Simulation summary

Co at the coherent interface of Ir(111) with Ru(0001) (one solute atom per 0.77 nm², matched at 1:1 surface cells, rotated by 0°, Ru strained by 0.5% and 0.5%) was studied in r2SCAN meta-GGA (remark: not checked against measurements; an idealized interface, with no sites tried inside the Ru; the conductor would break within itself first), where its E_seg^FS, solute from a bulk substitutional site in Ir to the Ir fracture surface (negative = binding) equals -0.30 eV.